[rev-vdW-DF2] the reaction Hf(NH2)Cl2* → HfCl2* + NH2* on Hf/N-terminated HfN(100): Hf–N distance in the transition state, breaking bond = 3.15 Å, magnitude of the TS imaginary frequency with the slab atoms held fixed = 201 cm⁻¹, net Bader charge on the adsorbate in the activated complex = -0.87 e, change in forward activation energy on including zero-point energy = -0.02 eV